Computed values

PbMgSnS3 [P3m1] (on the lattice of PbCdSnS3) was studied in r2SCAN, where its calculated bandgap energy equals 0.53 eV. Al3In2Sb5 [I-4m2, no. 119] was studied in LDA, where its calculated bandgap energy equals 0.71 eV. I4NbO2Ta [Cm, no. 8] was studied in DD-RSH-CAM, where its calculated bandgap energy equals 2.01 eV. Within HSE12s, IrNiW2 [Pmm2, no. 25] (-3% [100] uniaxial strain) is found to have a calculated bandgap energy of 0.00 eV. CsRbAg2S2 [P4mm] was studied in r2SCAN, where its calculated bandgap energy equals 1.21 eV. stannite-type Cu2HgSe4Sn (+3% shear, axes [001] and [110]) was studied in HSE06, where its calculated bandgap energy equals 0.28 eV. In the lab, unstrained Cu2HgSe4Sn (tetragonal, I-42m) shows a band gap of 0.17 eV. AlAuHf [P63/mmc, no. 194] was studied in HSE12s, where its calculated bandgap energy equals 0.00 eV. Within MS-PBEl, CoNi2Al3 [P4/mmm] is found to have a calculated bandgap energy of 0.00 eV.